DFT results

* Y2Pd6In (P-3m1): DFT-HSE06 computed bandgap energy 0.00 eV
* monoclinic Mg$_2$Zn$_4$Se$_4$TeS (Cm, #8): DFT-r2SCAN computed bandgap energy 2.11 eV
* monoclinic intermetallic Fe$_5$CoNi (Cm, #8), -4.5% biaxial strain in the (100) plane, other dimensions held: DFT-r2SCAN computed bandgap energy 0.00 eV
* CsRb4CuSb2 (R-3m): DD-r²SCANH computed bandgap energy 1.77 eV
* trigonal Mg$_3$Hg$_3$Se$_4$Te$_2$ (P3m1, #156), at 2 GPa: r²SCAN0 computed bandgap energy 1.28 eV
* triclinic InBrI$_2$ (P$\bar{1}$, #2), at 4 GPa: rev-vdW-DF2 computed bandgap energy 0.43 eV
* B19 WIr, +2.25% shear strain between [001] and [100]: DFT-HSE06 computed bandgap energy 0.00 eV
* InAl6Sb7 (R3), on the lattice of InGa6Sb7: revTPSS computed bandgap energy 1.21 eV